DFT results

compound, case, functional, remark, ¹⁷O quadrupolar coupling constant C_Q [MHz]
amorphous InGaZnO4 of low density (5.24 g/cm³), "O atom (bonded to 1 In, 1 Ga and 1 Zn; 3.36 Å from the defect) at interstitial H (charge +1; as a hydroxyl; nearest metals Ga at 2.4 Å, Ga at 2.5 Å, Ga at 2.5 Å, Ga at 2.6 Å and Zn at 2.8 Å)", HSE06 on r2SCAN geometries, "such values missed their lab check; a learned potential made the glass; the sign means little, as η is near 1", 4.36